{"formula": "a free-standing (111) film of 5 cation layers cut from polar orthorhombic (Pca21) ZrO2", "case": "polar axis c, with 3 H2O taken up on each face and 1 × (H⁺ taken off on the positive face and H⁺ added on the negative face) per 46 Å² cell", "xc": "one-shot HSE06 on r2SCAN+rVV10 orbitals and geometries", "remark": "not checked against measurements; sensitive to the arrangement of H; the k-mesh can miss a band edge", "ionisation energy E_I on the P+ side [eV]": 6.65, "IP (P⁻ surface) [eV]": 7.08, "EA (positive polar face) [eV]": 0.99, "electron affinity (negative polarization face) [eV]": 1.42, "calculated bandgap (counting any surface states) [eV]": 5.66}
{"formula": "freestanding (111)-oriented monoclinic HfO2 (P21/c) thin film with a thickness of 8 cation layers", "case": "double-sided H2O adsorption, 4 per side per 49 Å² cell", "xc": "r2SCAN+rVV10", "remark": "not checked against measurements; sensitive to the arrangement of H; the k-mesh can miss a band edge", "ionisation potential averaged over the two faces [eV]": 6.31, "electron affinity averaged over both surfaces [eV]": 1.69, "calculated bandgap (counting any surface states) [eV]": 4.62}
{"formula": "nonpolar o-phase (Pbcn) Hf0.5Zr0.5O2 (100) film with 6 layers of metal ions and vacuum on both sides", "case": "indexing basis (a, b, c) = (4.9, 5.7, 5.2) Å, interleaved Hf and Zr planes, ε_∥ = -1.5% (biaxial), both faces bare", "xc": "r2SCAN+rVV10", "remark": "the same calculation in HSE06 missed its lab check; it may have no barrier to the lower form; only metastable; the k-mesh can miss a band edge", "ionization energy (IE) from the bulk VBM to the higher of the two faces' vacuum levels [eV]": 8.34, "ionisation energy I from bulk E_v at the face with lower E_vac [eV]": 7.90}